{"compound": "Nd2Fe9Al8", "space_group": "R-3m", "method": "DFT (r2SCAN)", "E_form [eV atom⁻¹]": -0.3}
{"compound": "tetragonal TbCo2As2", "space_group": "I4/mmm, no. 139", "method": "DFT (r2SCAN)", "rigidity modulus [GPa]": 73, "elastic modulus [GPa]": 186}
{"compound": "monoclinic Pt4AgAu", "space_group": "Cm, no. 8", "method": "DFT (r2SCAN)", "cell volume per atom [Å³ per atom]": 16}
{"compound": "LiSc8(NH)(NH2)3F20", "space_group": "P1", "method": "DFT (r2SCAN)", "theoretical band-gap energy [eV]": 3.6}